[rev-vdW-DF2] CH3OH adsorbed on CO-precovered Rh(111) with 6.0 CO per nm², slab cell with a surface area of 1.01 nm²: shortest O-Rh distance (adsorbate O, surface Rh) = 2.18 Å, longest intra-adsorbate C-H bond length = 1.10 Å, internal C-O bond length of the adsorbate = 1.45 Å, internal O-H bond length of the adsorbate = 0.99 Å